When Ag₁₆TiSi₇S₂₄ in P1, triclinic is calculated with G0W0 with the Bethe-Salpeter equation (from r²SCAN), the calculated optical gap E_opt from G_0W_0 plus the Bethe-Salpeter equation is 2.05 eV and the calculated exciton binding energy included in the optical gap is 0.45 eV.